[transition-state theory on r2SCAN+rVV10] model SiOCH: methylated a-SiO2, 2.8 Si-CH3 nm⁻², 1.4 OH nm⁻², reaction O-H* + Ru(EtCp)2 → O-Ru(EtCp)* + EtCpH (Ru(EtCp)2 = bis(ethylcyclopentadienyl)ruthenium) at a full inhibitor layer of (dimethylamino)dimethyl(3,3,3-trifluoropropyl)silane (bound by SiMe2(C2H4CF3)(NMe2) + H* → SiC5H10F3* + C2H7N; 0.7 per nm²), A = 1.45 nm², P = 10 Pa (remark: not checked against measurements; includes a rearrangement of the surface; one patch of a glass that a learned potential made; the slab may have a lower form; with estimated vibrations): Arrhenius activation energy for desorption of the gaseous product at 250 °C = 1.37 eV, log10 of the pre-exponential factor for product desorption in s⁻¹ at 250 °C = 19.2, log10(k_des/s⁻¹) of the gaseous product at 250 °C = 6.1
[transition-state theory on optB88-vdW//r2SCAN+rVV10] amorphous Si3N4 film surface with NH2 and NH site densities of 4.3 and 4.3 nm⁻², respectively, reaction N-H* + SiHCl3 → N-SiHCl2* + HCl, A = 1.16 nm², P = 10 Pa (remark: not checked against measurements; its edge-sharing tetrahedra may be unusually reactive; one patch of a glass that a learned potential made; the adsorbed by-product has given its proton to another atom; the slab has a lower form): Arrhenius activation energy for desorption of the gaseous product at 250 °C = 0.66 eV, log10(k_des/s⁻¹) of the gaseous product at 250 °C = 10.1
[transition-state theory on ωB97M-V//r2SCAN+rVV10] a-HfO2 with a surface OH coverage of 6.7 per nm², reaction OH* + EtOH → OEt* + H2O (EtOH = ethanol), A = 1.19 nm², P = 10 Pa (remark: not checked against measurements; one patch of a glass that a learned potential made): Arrhenius activation energy for desorption of the gaseous product at 250 °C = 0.87 eV, log10(k_des/s⁻¹) of the gaseous product at 250 °C = 8.0
[transition-state theory on r2SCAN+rVV10] a-Al2O3 with a surface OH coverage of 7.2 per nm², reaction O-H* + SiMe2(nOct)(NMe2) → O-SiMe2(nOct)* + HNMe2 (SiMe2(nOct)(NMe2) = (dimethylamino)dimethyl(octyl)silane), A = 2.22 nm², P = 10 Pa (remark: not checked against measurements; one patch of a glass that a learned potential made; the slab has a lower form): Arrhenius activation energy for desorption of the gaseous product at 250 °C = 0.39 eV, log10 of the pre-exponential factor for product desorption in s⁻¹ at 250 °C = 16.2, log10(k_des/s⁻¹) of the gaseous product at 250 °C = 12.4